Computed values

1. Al2O3-covered GaN(0001), Ga atom (bonded to 1 H at 1.77 Å, 3 N at 1.98 to 2.09 Å and 1 O at 2.04 Å; bonded to the added H; 0.7 Å into the GaN from the interface at the Ga face (0001) of GaN) at interstitial H (charge -1; 0.1 Å into the amorphous Al2O3 from the interface at the Ga face (0001) of GaN) in a stack: HSE06 ΔSCF (remark: atoms' shifts narrowly missed their lab check; one small model of the interface; the glass has partly ordered) Ga 2p XPS chemical shift relative to the average binding energy inside defect-free GaN -0.37 eV
2. the transition state for diffusion of F into the Co/Si-terminated CoSi(100) surface, the most weakly bound atom of an adsorbed layer of 5.1 F atoms/nm² (4 per cell), with the others left on the surface, between its most stable site up to 2.15 Å deep and that 2.15 to 4.3 Å deep: rev-vdW-DF2 (remark: the saddle leads to a state with a displaced host atom) maximum host displacement Δr_max due to all F atoms in the cell 1.16 angstrom, substrate deformation energy per supercell caused by all its F atoms 3.20 eV
3. AlN (P63mc) with C on 6.25% of the Al sites (3.0×10²¹ cm⁻³), periodic array of neutral dopants, at the undoped r2SCAN lattice, site symmetry m, no spin-orbit coupling: LAK on r2SCAN geometries (remark: not checked against measurements; other states lie between the host-like edges) calculated dopant-induced band-gap change ΔEg between host-derived band edges -0.319 eV
4. metathesis reaction MoH(O)2Cl + AlH3 → MoH2(O)2 + AlH2Cl in the gas phase: ωB97X-D3(BJ) Mo–Cl bond distance (reacting bond, first reactant) 2.24 angstrom, Mayer bond order (MBO) of the reactive Mo–Cl bond in the first reactant 1.00, Hirshfeld stockholder charge of the first reactant's molybdenum atom 0.86 e, bond distance d(Al–H) (reactant 2, reacting bond) 1.59 angstrom, Al–H Mayer bond order in the second reactant (reacting bond) 0.95, Hirshfeld charge of the aluminum atom in the second reactant 0.49 e